DFT results

| compound | space group | system | functional | remark | result |
|---|---|---|---|---|---|
| KSc4Te6 | Cmcm | - | r²SCAN+rVV10 | - | mean atomic volume 29 A^3/atom |
| DySbTe2Se | R-3m | - | r²SCAN+rVV10 | - | mean atomic volume 32 A^3/atom |
| Hf2Cr2C3(101) surface | C2/m | - | r²SCAN+rVV10 | - | E_vac − EF 3.9 eV |
| Pt4AlGe3 | Cm | - | r²SCAN | - | ΔHf -0.5 eV atom⁻¹ |
| BiInTa2O8 | P-1 | - | HSE06 | - | calculated band-gap energy 4.5 eV |
| Mo26Ag | Im-3m | without spin polarization | r²SCAN | - | mean atomic volume 16 A^3/atom |
| monoclinic CoV2O6 | - | - | r²SCAN+U (on a learned potential's structures, which DFT didn't relax again where its forces were small, with any size correction from that potential's own relaxations) | - | migration energy Em of Cu_i along the easiest route 0.54 eV |
| V2Cr2C3 | Cmcm | - | r²SCAN | the magnetic order is undecided | maximum atomic magnetic moment μ_max 1.70 μ_B |
| In4AsSe3 | I4/mmm | - | r²SCAN+rVV10 | - | mean atomic volume 24 A^3/atom |
| Mn2FePb3 | Cmmm | - | r²SCAN | - | B0 56 GPa |
| Y4TlS2 | Cmcm | - | r²SCAN | - | direction-averaged CLTE at 300 K (full QHA with r2SCAN) 11.3 ×10⁻⁶ K⁻¹; degree of cancellation of the positive thermal expansivity contribution by negative-γ phonon modes at T = 300 K (r2SCAN meta-GGA) 0.00 % |
| IrTaO4 | I41md | - | r²SCAN | - | magnetic moment 0.0 μB/atom |